Q: What does transition-state theory on HSE06-D3(BJ)//r²SCAN+rVV10 give for the reaction F* + Hf(MeCp)2Me(OMe) → OMe* + Hf(MeCp)2MeF (Hf(MeCp)2Me(OMe) = methoxo(methyl)bis(methylcyclopentadienyl)hafnium) on F-terminated amorphous HfO2 (6.7 F nm⁻²) (surface cell area 1.19 nm², p = 10 Pa) (remark: r2SCAN+rVV10 missed its lab check on sticking probabilities; one patch of a glass that a learned potential made; the saddle may be that of another motion; the slab has a lower form)?
A: The Arrhenius activation energy referenced to the adsorbed state at 250 °C is 1.01 eV, the base-10 logarithm of the unimolecular rate constant from the adsorbed state in s⁻¹ at 250 °C is 2.6, the log10(k_rev/s⁻¹) at 250 °C is 7.7 and the log10 of the reaction probability at 250 °C is 0.0.

Task: estimate the transition-state theory on r²SCAN+rVV10 result for the reaction [C6H6N]* + HfCp2Cl2 → Cl* + [C6H6N]Hf(C5H5)2Cl* (HfCp2Cl2 = dichlorobis(cyclopentadienyl)hafnium) at a full inhibitor layer of aniline (bound by aniline → C6H6N* + ½ H2; 2.7 per nm²) on bare W(110) slab (surface cell area 1.48 nm², p = 10 Pa) (remark: not checked against measurements; an unconfirmed saddle; with estimated vibrations).
Answer: log10(A / s⁻¹) for the reaction from the adsorbed state at 250 °C 12.0 and base-10 logarithm of the unimolecular rate constant from the adsorbed state in s⁻¹ at 250 °C 0.2

Q: What does r²SCAN+rVV10 give for MoO2Cl2 adsorbed on a full inhibitor layer of butylamine (bound by BuNH2 → C4H10N* + ½ H2; 5.6 per nm²), less one molecule per cell, on bare TiN(100) (1.78 nm² cell)?
A: The closest Mo···N contact, Mo of the molecule to N of the surface is 2.09 Å, the closest O···Ti contact, O of the molecule to Ti of the surface is 1.81 Å, the h(Mo) of the precursor above the uppermost heavy atom of the unperturbed layer is -4.6 Å and the net QTAIM (Bader) charge of the adsorbed species is -1.42 e.

Task: estimate the transition-state theory on optB88-vdW//r²SCAN+rVV10 result for the reaction O-H* + Cu(dmap)2 → O-Cu(dmap)* + Hdmap (Cu(dmap)2 = bis(1-dimethylamino-2-propoxo)copper) on amorphous SiO2 with a methylated surface, used as a model of SiOCH, having 2.8 Si-CH3 and 1.4 OH per square nanometer (surface cell area 1.45 nm², p = 10 Pa) (remark: r2SCAN+rVV10 missed its lab check on sticking probabilities; one patch of a glass that a learned potential made; the slab may have a lower form).
Answer: Arrhenius activation energy referenced to the adsorbed state at 250 °C 0.49 eV, base-10 logarithm of the unimolecular rate constant from the adsorbed state in s⁻¹ at 250 °C 8.0, log10(k_rev/s⁻¹) at 250 °C 11.5 and log10 of the reaction probability at 250 °C 0.0

Q: What does transition-state theory on rev-vdW-DF2//r²SCAN+rVV10 give for tricarbonyl(trimethylenemethane)ruthenium adsorbed on a full inhibitor layer of (dimethylamino)trimethylsilane (bound by SiMe3(NMe2) → SiC5H14N* + ½ H2; 2.0 per nm²) on bare Cu(100) slab (surface cell area 1.01 nm², p = 10 Pa) (remark: not checked against measurements; with estimated vibrations)?
A: The base-10 logarithm of the equilibrium fractional coverage of the intact adsorbate at 250 °C, without reactions is -9.8.

Task: estimate the transition-state theory on r²SCAN+rVV10 result for the reaction C6H18NSi2* → CH2* + C5H16NSi2* at a full inhibitor layer of hexamethyldisilazane (bound by SiMe3(NHSiMe3) → Si2C6H18N* + ½ H2; 1.9 per nm²) on bare Ru(0001) slab (simulation cell cross-section 1.57 nm²) (remark: this method missed its lab check on layers' densities and losses; faster ways of decomposing weren't searched; the product can fall back, so it assumes a further step that takes 1 s; the products may lie far above their lowest places; with estimated vibrations).
Answer: base-10 logarithm of the per-site net rate in s⁻¹ at 150 °C, assuming no competing reactions 5.3, base-10 logarithm of the per-site net rate in s⁻¹ at 250 °C, assuming no competing reactions 4.1, base-10 logarithm of the per-site net rate in s⁻¹ at 350 °C, assuming no competing reactions 3.4 and base-10 logarithm of the per-site net rate in s⁻¹ at 450 °C, assuming no competing reactions 2.8